DFT results

1. Gd1 I2 La1 O2 (P4mm): r²SCAN+rVV10 shifted to the HSE06 gap direct-transition absorption onset at α = 1 × 10⁴ cm⁻¹ 4.60 eV, calculated onset energy in excess of the band gap Eg 0.09 eV, direct-transition absorption onset at α = 10 × 10⁴ cm⁻¹ 5.01 eV, direct absorption coefficient at 589 nm 0.00 per μm, ideal solar cell efficiency for a 0.5 μm thick absorber with direct absorption only 0.0 %
2. Cs3 O8 Sc1 Ta2 (P-3m1): r²SCAN shifted to the HSE06 gap direct-transition absorption onset at α = 1 × 10⁴ cm⁻¹ 6.23 eV, calculated onset energy in excess of the band gap Eg 0.16 eV, direct-transition absorption onset at α = 10 × 10⁴ cm⁻¹ 6.62 eV, direct absorption coefficient at 589 nm 0.00 per μm, ideal solar cell efficiency for a 0.5 μm thick absorber with direct absorption only 0.0 %
3. Nd2 O13 Te2 W2 (P-1): r²SCAN shifted to the HSE06 gap (remark: 4f levels left out) direct-transition absorption onset at α = 1 × 10⁴ cm⁻¹ 4.69 eV, calculated onset energy in excess of the band gap Eg 0.12 eV, direct-transition absorption onset at α = 10 × 10⁴ cm⁻¹ 4.97 eV, direct absorption coefficient at 589 nm 0.00 per μm, ideal solar cell efficiency for a 0.5 μm thick absorber with direct absorption only 0.0 %
4. C4H6LiN3O6 (P-1): r²SCAN+rVV10 shifted to the HSE06 gap direct-transition absorption onset at α = 1 × 10⁴ cm⁻¹ 5.14 eV, calculated onset energy in excess of the band gap Eg 0.12 eV, direct-transition absorption onset at α = 10 × 10⁴ cm⁻¹ 5.45 eV, direct absorption coefficient at 589 nm 0.00 per μm, ideal solar cell efficiency for a 0.5 μm thick absorber with direct absorption only 0.0 %
5. ordered Ba0.5Sr0.5O (R-3m): r²SCAN shifted to the HSE06 gap direct-transition absorption onset at α = 1 × 10⁴ cm⁻¹ 4.01 eV, calculated onset energy in excess of the band gap Eg 0.02 eV, direct-transition absorption onset at α = 10 × 10⁴ cm⁻¹ 4.76 eV, direct absorption coefficient at 589 nm 0.00 per μm, ideal solar cell efficiency for a 0.5 μm thick absorber with direct absorption only 0.0 %
6. La2 Mg1 O4 (Cmce): r²SCAN shifted to the HSE06 gap direct-transition absorption onset at α = 1 × 10⁴ cm⁻¹ 5.52 eV, calculated onset energy in excess of the band gap Eg 0.85 eV, direct-transition absorption onset at α = 10 × 10⁴ cm⁻¹ 6.01 eV, direct absorption coefficient at 589 nm 0.00 per μm, ideal solar cell efficiency for a 0.5 μm thick absorber with direct absorption only 0.0 %
7. Fe1 O4 V1 (Pnc2): r²SCAN+U shifted to the HSE06 gap direct-transition absorption onset at α = 1 × 10⁴ cm⁻¹ 3.03 eV, calculated onset energy in excess of the band gap Eg 0.20 eV, direct-transition absorption onset at α = 10 × 10⁴ cm⁻¹ 3.16 eV, direct absorption coefficient at 589 nm 0.00 per μm, ideal solar cell efficiency for a 0.5 μm thick absorber with direct absorption only 3.8 %
8. Be1 Br4 In1 Rb1 (P21/m): r²SCAN+rVV10 shifted to the HSE06 gap direct-transition absorption onset at α = 1 × 10⁴ cm⁻¹ 4.61 eV, calculated onset energy in excess of the band gap Eg 0.33 eV, direct-transition absorption onset at α = 10 × 10⁴ cm⁻¹ 4.67 eV, direct absorption coefficient at 589 nm 0.00 per μm, ideal solar cell efficiency for a 0.5 μm thick absorber with direct absorption only 0.0 %
9. As1 O8 V1 Y2 (I-4m2): r²SCAN shifted to the HSE06 gap direct-transition absorption onset at α = 1 × 10⁴ cm⁻¹ 5.09 eV, calculated onset energy in excess of the band gap Eg 0.03 eV, direct-transition absorption onset at α = 10 × 10⁴ cm⁻¹ 5.45 eV, direct absorption coefficient at 589 nm 0.00 per μm, ideal solar cell efficiency for a 0.5 μm thick absorber with direct absorption only 0.0 %
10. C24H22O4 (P-1): r²SCAN+rVV10 shifted to the HSE06 gap direct-transition absorption onset at α = 1 × 10⁴ cm⁻¹ 4.07 eV, calculated onset energy in excess of the band gap Eg 0.04 eV, direct-transition absorption onset at α = 10 × 10⁴ cm⁻¹ 4.20 eV, direct absorption coefficient at 589 nm 0.00 per μm, ideal solar cell efficiency for a 0.5 μm thick absorber with direct absorption only 0.0 %
11. B2 Ba1 Se4 (I4/m): r²SCAN shifted to the HSE06 gap direct-transition absorption onset at α = 1 × 10⁴ cm⁻¹ 3.27 eV, calculated onset energy in excess of the band gap Eg 0.11 eV, direct-transition absorption onset at α = 10 × 10⁴ cm⁻¹ 3.68 eV, direct absorption coefficient at 589 nm 0.00 per μm, ideal solar cell efficiency for a 0.5 μm thick absorber with direct absorption only 2.3 %
12. Ag1 Al2 O6 P1 (C2/c): r²SCAN shifted to the HSE06 gap direct-transition absorption onset at α = 1 × 10⁴ cm⁻¹ 5.27 eV, calculated onset energy in excess of the band gap Eg 0.62 eV, direct-transition absorption onset at α = 10 × 10⁴ cm⁻¹ 7.23 eV, direct absorption coefficient at 589 nm 0.00 per μm, ideal solar cell efficiency for a 0.5 μm thick absorber with direct absorption only 0.0 %
13. Mg1 O5 Si1 V1 (P1): r²SCAN+U shifted to the HSE06 gap direct-transition absorption onset at α = 1 × 10⁴ cm⁻¹ 3.23 eV, calculated onset energy in excess of the band gap Eg 0.29 eV, direct-transition absorption onset at α = 10 × 10⁴ cm⁻¹ 4.79 eV, direct absorption coefficient at 589 nm 0.00 per μm, ideal solar cell efficiency for a 0.5 μm thick absorber with direct absorption only 2.6 %
14. Cs2CeO3 (Cmc21): r²SCAN shifted to the HSE06 gap direct-transition absorption onset at α = 1 × 10⁴ cm⁻¹ 4.07 eV, calculated onset energy in excess of the band gap Eg 0.08 eV, direct-transition absorption onset at α = 10 × 10⁴ cm⁻¹ 4.23 eV, direct absorption coefficient at 589 nm 0.00 per μm, ideal solar cell efficiency for a 0.5 μm thick absorber with direct absorption only 0.0 %
15. C16H12FNO2S (P-1): r²SCAN+rVV10 shifted to the HSE06 gap direct-transition absorption onset at α = 1 × 10⁴ cm⁻¹ 4.19 eV, calculated onset energy in excess of the band gap Eg 0.02 eV, direct-transition absorption onset at α = 10 × 10⁴ cm⁻¹ 4.20 eV, direct absorption coefficient at 589 nm 0.00 per μm, ideal solar cell efficiency for a 0.5 μm thick absorber with direct absorption only 0.0 %
16. CuC6O6S2F4·6H2O (P-1): r²SCAN+rVV10 shifted to the HSE06 gap direct-transition absorption onset at α = 1 × 10⁴ cm⁻¹ 5.70 eV, calculated onset energy in excess of the band gap Eg 1.54 eV, direct-transition absorption onset at α = 10 × 10⁴ cm⁻¹ 6.35 eV, direct absorption coefficient at 589 nm 0.00 per μm, ideal solar cell efficiency for a 0.5 μm thick absorber with direct absorption only 0.0 %
17. Al1 Co1 La2 O6 (R-3): r²SCAN+U shifted to the HSE06 gap direct-transition absorption onset at α = 1 × 10⁴ cm⁻¹ 4.23 eV, calculated onset energy in excess of the band gap Eg 0.23 eV, direct-transition absorption onset at α = 10 × 10⁴ cm⁻¹ 4.77 eV, direct absorption coefficient at 589 nm 0.00 per μm, ideal solar cell efficiency for a 0.5 μm thick absorber with direct absorption only 0.0 %
18. Cs4 F8 K3 Na1 (R-3m): r²SCAN shifted to the HSE06 gap direct-transition absorption onset at α = 1 × 10⁴ cm⁻¹ 7.71 eV, calculated onset energy in excess of the band gap Eg 0.16 eV, direct-transition absorption onset at α = 10 × 10⁴ cm⁻¹ 8.46 eV, direct absorption coefficient at 589 nm 0.00 per μm, ideal solar cell efficiency for a 0.5 μm thick absorber with direct absorption only 0.0 %
19. Al1 As1 S4 (I222): r²SCAN+rVV10 shifted to the HSE06 gap direct-transition absorption onset at α = 1 × 10⁴ cm⁻¹ 3.40 eV, calculated onset energy in excess of the band gap Eg 0.54 eV, direct-transition absorption onset at α = 10 × 10⁴ cm⁻¹ 3.97 eV, direct absorption coefficient at 589 nm 0.00 per μm, ideal solar cell efficiency for a 0.5 μm thick absorber with direct absorption only 1.8 %
20. ordered LaBr0.5Cl2.5 (Pm): r²SCAN+rVV10 shifted to the HSE06 gap direct-transition absorption onset at α = 1 × 10⁴ cm⁻¹ 5.51 eV, calculated onset energy in excess of the band gap Eg 0.08 eV, direct-transition absorption onset at α = 10 × 10⁴ cm⁻¹ 5.61 eV, direct absorption coefficient at 589 nm 0.00 per μm, ideal solar cell efficiency for a 0.5 μm thick absorber with direct absorption only 0.0 %
21. Cd1 Cl3 Na1 (R-3): r²SCAN+rVV10 shifted to the HSE06 gap direct-transition absorption onset at α = 1 × 10⁴ cm⁻¹ 5.45 eV, calculated onset energy in excess of the band gap Eg 0.21 eV, direct-transition absorption onset at α = 10 × 10⁴ cm⁻¹ 6.00 eV, direct absorption coefficient at 589 nm 0.00 per μm, ideal solar cell efficiency for a 0.5 μm thick absorber with direct absorption only 0.0 %
22. O8 Pb1 Sr2 V2 (R3m): r²SCAN shifted to the HSE06 gap direct-transition absorption onset at α = 1 × 10⁴ cm⁻¹ 4.93 eV, calculated onset energy in excess of the band gap Eg 0.17 eV, direct-transition absorption onset at α = 10 × 10⁴ cm⁻¹ 4.93 eV, direct absorption coefficient at 589 nm 0.00 per μm, ideal solar cell efficiency for a 0.5 μm thick absorber with direct absorption only 0.0 %
23. Ca1 Se1 (R3m): r²SCAN+rVV10 shifted to the HSE06 gap direct-transition absorption onset at α = 1 × 10⁴ cm⁻¹ 3.79 eV, calculated onset energy in excess of the band gap Eg 0.66 eV, direct-transition absorption onset at α = 10 × 10⁴ cm⁻¹ 3.90 eV, direct absorption coefficient at 589 nm 0.00 per μm, ideal solar cell efficiency for a 0.5 μm thick absorber with direct absorption only 0.2 %
24. C14H26N2O8 (C2): r²SCAN+rVV10 shifted to the HSE06 gap direct-transition absorption onset at α = 1 × 10⁴ cm⁻¹ 4.91 eV, calculated onset energy in excess of the band gap Eg 0.36 eV, direct-transition absorption onset at α = 10 × 10⁴ cm⁻¹ 5.07 eV, direct absorption coefficient at 589 nm 0.00 per μm, ideal solar cell efficiency for a 0.5 μm thick absorber with direct absorption only 0.0 %